First-principles data

interstitial-type C defect near the boundary of non-crystalline HfO₂ on non-crystalline InGaZn₄O₇, in a-HfO₂, 0.4 Å from interface 2, nearest neighbours 3 O (q = +4) and 2 O + 1 Zn (q = +2); HISS (remark: one site in one model; a metastable level in HSE06; not converged with the cell's size; the same calculation in HSE06 missed its lab check); thermodynamic transition level ε(+3/+2) relative to the valence band maximum of amorphous InGaZn₄O₇ 2.63 eV
N on O's site with added H near the interface of amorphous Al2O3 on amorphous InGaZn4O7, 0.3 Å into the amorphous Al2O3 from interface 1; HSE06 hybrid DFT (remark: one site in one model; a metastable level; this method missed its lab check); thermodynamic transition level ε(-1/-2) relative to the valence band maximum of amorphous InGaZn₄O₇ 2.08 eV